Calculated properties

r²SCAN gives LN (LiNbO3) (R3c, No. 161) (LiNbO3-type, uniaxial compression along [0001], other stress components relaxed) (remark: past the first instability in r2SCAN) an ε_trans along [2-1-10] at ε_axial = −16% of 4.5 %.

r²SCAN predicts that aluminum nitride (AlN) (F-43m, No. 216) (under [110] uniaxial tensile stress) has a lateral strain in the [001] direction at 1% elongation of -0.6 %, a lateral strain in the [001] direction at 2.5% elongation of -1.5 %, a lateral strain in the [001] direction at 5% elongation of -3.3 %, a lateral strain in the [001] direction at 7.5% elongation of -5.2 %, a lateral strain in the [001] direction at 10% elongation of -7.3 % and a lateral strain in the [001] direction at 12.5% elongation of -9.6 %.

r²SCAN gives niobium mononitride (NbN) (Fm-3m, No. 225) (pulled along [100] under a steady isostatic pressure of 4 GPa, otherwise free to deform, stress and strain zeroed after pressurization) (remark: in r2SCAN the structure is unstable, or nearly so, even before it's strained) a transverse strain perpendicular to the loading direction and to [010] at 1% tensile strain of -0.2 %, a transverse strain perpendicular to the loading direction and to [010] at 2.5% tensile strain of -0.4 %, a transverse strain perpendicular to the loading direction and to [010] at 5% tensile strain of -0.8 %, a transverse strain perpendicular to the loading direction and to [010] at 7.5% tensile strain of -1.3 %, a transverse strain perpendicular to the loading direction and to [010] at 10% tensile strain of -1.7 % and a transverse strain perpendicular to the loading direction and to [010] at 12.5% tensile strain of -2.1 %.

r²SCAN predicts that titanium aluminide (TiAl) (P4/mmm, No. 123) (L1_0 phase compressed along [110] with lateral and shear stresses relaxed) (remark: past the first instability in r2SCAN) has an ε_trans along [001] at ε_axial = −14% of 6.6 %, an ε_trans along [001] at ε_axial = −16% of 7.6 %, an ε_trans along [001] at ε_axial = −18% of 7.8 %, an ε_trans along [001] at ε_axial = −20% of 8.9 %, an ε_trans along [001] at ε_axial = −22% of 9.9 % and an ε_trans along [001] at ε_axial = −24% of 10.2 %.

r²SCAN predicts that an ordered substitutional alloy with Mo occupying 1/16 of the Ru sites in ruthenium metal (Ru) (P63/mmc, No. 194) (neutral Ru15Mo supercell, space group P-6m2, uniaxial tension along [0001], all other stress components relaxed) has a lateral strain in the [2-1-10] direction at 1% elongation of -0.2 %, a lateral strain in the [2-1-10] direction at 2.5% elongation of -0.5 %, a lateral strain in the [2-1-10] direction at 5% elongation of -1.0 %, a lateral strain in the [2-1-10] direction at 7.5% elongation of -1.4 %, a lateral strain in the [2-1-10] direction at 8.8% elongation of -1.5 % and a lateral strain in the [2-1-10] direction at 10% elongation of -1.7 %.

r²SCAN predicts that cobalt aluminide (CoAl) (Pm-3m, No. 221) (under [110] uniaxial tensile stress) (remark: run without spin, though a magnetic state lies lower at the highest stress; past the first instability in r2SCAN) has a transverse strain perpendicular to the loading direction and to [001] at 12.5% tensile strain of -0.9 %, a transverse strain perpendicular to the loading direction and to [001] at 15% tensile strain of -1.1 %, a transverse strain perpendicular to the loading direction and to [001] at 17.5% tensile strain of -1.2 %, a transverse strain perpendicular to the loading direction and to [001] at 20% tensile strain of -1.4 %, a transverse strain perpendicular to the loading direction and to [001] at 22.5% tensile strain of -1.5 % and a transverse strain perpendicular to the loading direction and to [001] at 25% tensile strain of -1.7 %.

r²SCAN gives an ordered substitutional alloy with Bi occupying 1/8 of the P sites in indium(III) phosphide (InP) (F-43m, No. 216) (neutral In8P7Bi supercell, space group F-43m, uniaxial tension along [111], all other stress components relaxed) a transverse strain perpendicular to the loading direction and to [1-10] at 15% tensile strain of -2.1 %, a transverse strain perpendicular to the loading direction and to [1-10] at 16.2% tensile strain of -2.1 % and a transverse strain perpendicular to the loading direction and to [1-10] at 17.5% tensile strain of -2.0 %.

r²SCAN gives strontium fluoride (SrF2) (Fm-3m, No. 225) (fluorite structure, uniaxial tension along [100], all other stress components relaxed) a transverse strain perpendicular to the loading direction and to [010] at 1% tensile strain of -0.3 %, a transverse strain perpendicular to the loading direction and to [010] at 2.5% tensile strain of -0.7 %, a transverse strain perpendicular to the loading direction and to [010] at 5% tensile strain of -1.3 %, a transverse strain perpendicular to the loading direction and to [010] at 7.5% tensile strain of -1.9 %, a transverse strain perpendicular to the loading direction and to [010] at 10% tensile strain of -2.4 % and a transverse strain perpendicular to the loading direction and to [010] at 12.5% tensile strain of -2.8 %.

r²SCAN predicts that dimolybdenum carbide (Mo2C) (Pbcn, No. 60) (uniaxial tension along [010] in the ζ-Fe2N-type cell (a < c < b), remaining stress components fully relaxed) (remark: past the first instability in r2SCAN) has a transverse strain perpendicular to the loading direction and to [100] at 12.5% tensile strain of -2.1 %, a transverse strain perpendicular to the loading direction and to [100] at 15% tensile strain of -2.6 %, a transverse strain perpendicular to the loading direction and to [100] at 17.5% tensile strain of -3.1 % and a transverse strain perpendicular to the loading direction and to [100] at 20% tensile strain of -3.8 %.

r²SCAN gives Cu3Sn (Pmmn, No. 59) (D0ₐ-type (b < c < a), uniaxial tensile stress along [100]) a transverse strain perpendicular to the loading direction and to [010] at 1% tensile strain of -0.4 %, a transverse strain perpendicular to the loading direction and to [010] at 2.5% tensile strain of -1.0 %, a transverse strain perpendicular to the loading direction and to [010] at 5% tensile strain of -2.0 %, a transverse strain perpendicular to the loading direction and to [010] at 7.5% tensile strain of -3.0 %, a transverse strain perpendicular to the loading direction and to [010] at 8.8% tensile strain of -3.4 % and a transverse strain perpendicular to the loading direction and to [010] at 10% tensile strain of -4.2 %.

r²SCAN gives hafnium mononitride (HfN) (Fm-3m, No. 225) (under [111] uniaxial tensile stress) a transverse strain perpendicular to the loading direction and to [1-10] at 1% tensile strain of -0.3 %, a transverse strain perpendicular to the loading direction and to [1-10] at 2.5% tensile strain of -0.7 %, a transverse strain perpendicular to the loading direction and to [1-10] at 5% tensile strain of -1.4 %, a transverse strain perpendicular to the loading direction and to [1-10] at 7.5% tensile strain of -2.0 %, a transverse strain perpendicular to the loading direction and to [1-10] at 10% tensile strain of -2.6 % and a transverse strain perpendicular to the loading direction and to [1-10] at 12.5% tensile strain of -3.0 %.

r²SCAN gives iridium dioxide (IrO2) (P42/mnm, No. 136) (rutile type, tensile loading in the [001] direction, transverse and shear stresses relaxed) (remark: run without spin, though a magnetic state lies lower at the highest stress) a lateral strain in the [100] direction at 1% elongation of -0.3 %, a lateral strain in the [100] direction at 2.5% elongation of -0.8 %, a lateral strain in the [100] direction at 5% elongation of -1.4 %, a lateral strain in the [100] direction at 7.5% elongation of -2.0 %, a lateral strain in the [100] direction at 10% elongation of -2.4 % and a lateral strain in the [100] direction at 12.5% elongation of -2.8 %.

r²SCAN+rVV10 gives tungsten disulphide (WS2) (P63/mmc, No. 194) (2H, tensile loading ∥ [2-1-10], uniaxial stress state) (remark: the structure may change to another form before the highest stress) a lateral strain in the [0001] direction at 15.3% elongation of -2.9 %, a lateral strain in the [0001] direction at 15.6% elongation of -3.0 %, a lateral strain in the [0001] direction at 15.9% elongation of -3.1 %, a lateral strain in the [0001] direction at 16.2% elongation of -4.2 %, a lateral strain in the [0001] direction at 16.6% elongation of -4.2 % and a lateral strain in the [0001] direction at 16.9% elongation of -4.8 %.

r²SCAN gives zirconium dioxide (ZrO2) (P42/nmc, No. 137) (tetragonal structure, uniaxial tension along [100], other stresses relaxed) (remark: past the first instability in r2SCAN) a transverse strain perpendicular to the loading direction and to [010] at 32.5% tensile strain of 8.4 %, a transverse strain perpendicular to the loading direction and to [010] at 35% tensile strain of 8.5 %, a transverse strain perpendicular to the loading direction and to [010] at 37.5% tensile strain of 8.7 % and a transverse strain perpendicular to the loading direction and to [010] at 40% tensile strain of 8.7 %.

r²SCAN gives CuPd (Pm-3m, No. 221) (under [111] uniaxial tensile stress) (remark: past the first instability in r2SCAN) a lateral strain in the [1-10] direction at 10% elongation of -2.5 %, a lateral strain in the [1-10] direction at 12.5% elongation of -3.1 %, a lateral strain in the [1-10] direction at 15% elongation of -3.6 %, a lateral strain in the [1-10] direction at 17.5% elongation of -4.2 %, a lateral strain in the [1-10] direction at 20% elongation of -4.8 % and a lateral strain in the [1-10] direction at 22.5% elongation of -5.4 %.

r²SCAN gives scandium trialuminide (Al3Sc) (Pm-3m, No. 221) (L12 phase, under P = −2 GPa, tensile loading along [111], remaining stress components relaxed, stress and strain referred to the hydrostatic state) a transverse strain perpendicular to the loading direction and to [1-10] at 15% tensile strain of -1.3 %, a transverse strain perpendicular to the loading direction and to [1-10] at 17.5% tensile strain of -1.4 %, a transverse strain perpendicular to the loading direction and to [1-10] at 20% tensile strain of -1.5 % and a transverse strain perpendicular to the loading direction and to [1-10] at 22.5% tensile strain of -1.6 %.

r²SCAN gives an ordered alloy with V on 1 of 16 Mo sites in Mo (Im-3m) (neutral Mo15V cell of symmetry Pm-3m, in tension along [100], other stresses relaxed) a lateral strain in the [010] direction at 1% elongation of -0.2 %, a lateral strain in the [010] direction at 2.5% elongation of -0.6 %, a lateral strain in the [010] direction at 5% elongation of -1.2 %, a lateral strain in the [010] direction at 7.5% elongation of -1.8 %, a lateral strain in the [010] direction at 10% elongation of -2.4 % and a lateral strain in the [010] direction at 12.5% elongation of -3.2 %.

r²SCAN predicts that Ni3Si (Pm-3m) (L12 structure, in tension along [110], other stresses relaxed) has a transverse strain perpendicular to the loading direction and to [001] at 1% tensile strain of -0.1 % and a transverse strain perpendicular to the loading direction and to [001] at 2.5% tensile strain of -0.2 %.

r²SCAN predicts that aluminum arsenide (AlAs) (F-43m, No. 216) (tensile axis [111], superimposed isotropic tension held at 2 GPa, remaining stresses relaxed, with the hydrostatically expanded crystal as the stress and strain reference) has a lateral strain in the [1-10] direction at 15% elongation of -1.3 % and a lateral strain in the [1-10] direction at 17.5% elongation of -1.3 %.

r²SCAN predicts that TaSi2 (P6222) (C40 structure, in tension along [0001], other stresses relaxed) has a transverse strain perpendicular to the loading direction and to [2-1-10] at 1% tensile strain of -0.2 %, a transverse strain perpendicular to the loading direction and to [2-1-10] at 2.5% tensile strain of -0.5 %, a transverse strain perpendicular to the loading direction and to [2-1-10] at 5% tensile strain of -1.0 %, a transverse strain perpendicular to the loading direction and to [2-1-10] at 7.5% tensile strain of -1.5 %, a transverse strain perpendicular to the loading direction and to [2-1-10] at 10% tensile strain of -1.9 % and a transverse strain perpendicular to the loading direction and to [2-1-10] at 12.5% tensile strain of -2.2 %.

r²SCAN+rVV10 gives molybdenum disulphide (MoS2) (P63/mmc, No. 194) (2H, tensile loading ∥ [0001], uniaxial stress state) a transverse strain perpendicular to the loading direction and to [2-1-10] at 11.3% tensile strain of -0.1 %, a transverse strain perpendicular to the loading direction and to [2-1-10] at 11.9% tensile strain of -0.1 %, a transverse strain perpendicular to the loading direction and to [2-1-10] at 12.5% tensile strain of -0.1 %, a transverse strain perpendicular to the loading direction and to [2-1-10] at 13.1% tensile strain of -0.1 %, a transverse strain perpendicular to the loading direction and to [2-1-10] at 13.8% tensile strain of -0.1 % and a transverse strain perpendicular to the loading direction and to [2-1-10] at 15% tensile strain of -0.1 %.

r²SCAN predicts that vanadium monocarbide (VC) (Fm-3m, No. 225) (under [111] uniaxial tensile stress) (remark: run without spin, though a magnetic state lies lower at the highest stress) has a transverse strain perpendicular to the loading direction and to [1-10] at 1% tensile strain of -0.2 %, a transverse strain perpendicular to the loading direction and to [1-10] at 2.5% tensile strain of -0.6 %, a transverse strain perpendicular to the loading direction and to [1-10] at 5% tensile strain of -1.0 % and a transverse strain perpendicular to the loading direction and to [1-10] at 7.5% tensile strain of -1.5 %.

r²SCAN predicts that zinc(II) oxide (ZnO) (P63mc, No. 186) (WZ, [10-11] tension, other σ_ij = 0) has a lateral strain in the [-12-10] direction at 15% elongation of -3.6 %, a lateral strain in the [-12-10] direction at 17.5% elongation of -3.8 %, a lateral strain in the [-12-10] direction at 18.8% elongation of -3.7 %, a lateral strain in the [-12-10] direction at 20% elongation of -3.6 % and a lateral strain in the [-12-10] direction at 20.6% elongation of -3.5 %.

GGA-PBEsol gives cobalt (Co) (Fm-3m, No. 225) (under [110] uniaxial tensile stress) (remark: past the first instability in PBEsol) a transverse strain perpendicular to the loading direction and to [001] at 6.2% tensile strain of 0.8 %, a transverse strain perpendicular to the loading direction and to [001] at 7.5% tensile strain of 1.1 %, a transverse strain perpendicular to the loading direction and to [001] at 8.6% tensile strain of 1.5 %, a transverse strain perpendicular to the loading direction and to [001] at 10% tensile strain of 2.0 % and a transverse strain perpendicular to the loading direction and to [001] at 12.5% tensile strain of 3.5 %.